The (0 1 0) face of potassium niobium molybdenum oxide (KNbMoO6) (Cc, monoclinic) was studied in r2SCAN+rVV10, where its surface energy equals 1.01 J/m².
The (3 0 2) face of BeBr2 (beryllium bromide) (Pbcm, orthorhombic) was studied in r2SCAN+rVV10, where its surface energy equals 0.24 J/m².
The (01-18) face of double perovskite Sr2CrOsO6 (R-3, rhombohedral) was studied in r2SCAN+U, where its surface energy equals 1.57 J/m².
Within r2SCAN+rVV10, the (0 1 -1) face of Cs10CrO5(N3)5F (P1, triclinic) (nonmagnetic calculation) is found to have a surface energy of 0.25 J/m².
The (11-21) face of yttrium beryllium silicide (Y2BeSi3) (P6/mmm, hexagonal) was studied in r²SCAN, where its surface energy equals 1.24 J/m².
Within r²SCAN, the (1 1 0) face of Cu4SiTe4 (P2221, orthorhombic) is found to have a surface energy of 0.07 J/m².
Within r²SCAN, the (3 3 1) face of manganese cobalt rhodium antimonide (MnCoRhSb) (F-43m, cubic) is found to have a surface energy of 1.48 J/m².
The (110) surface of CdSbAs (I212121) was studied in r2SCAN+rVV10, where its surface energy equals 0.57 J/m².
The (1 0 5) face of MnFe2Al2 intermetallic (I4mm, tetragonal) was studied in r²SCAN, where its surface energy equals 1.84 J/m².
Within r²SCAN, the (1 0 0) face of calcium cobalt nitride (CaCoN) (P42/mmc, tetragonal) is found to have a surface energy of 1.55 J/m².
Within r²SCAN, the (1 1 0) face of Zn4Ge5As6Te (F-43m, cubic) is found to have a surface energy of 0.63 J/m².
Within r²SCAN, the (1 0 1) face of cesium lanthanum fluoride (Cs2LaF5) (Pnma, orthorhombic) is found to have a surface energy of 0.26 J/m².
The (1 1 1) face of B5O3N3 (Ama2, orthorhombic) was studied in r²SCAN (remark: may be polar), where its surface energy equals 1.61 J/m².
Within r²SCAN, the (1 0 3) face of yttrium iron carbide (YFeC) (P42/mmc, tetragonal) is found to have a surface energy of 1.74 J/m².
Within r²SCAN, the (01-12) face of titanium vanadium arsenide (TiVAs2) (P-3m1, trigonal) is found to have a surface energy of 1.34 J/m².
Within PBEsol, the (2 1 1) face of uranium osmium boride (UOs3B) (Pm-3m, cubic) is found to have a surface energy of 2.49 J/m².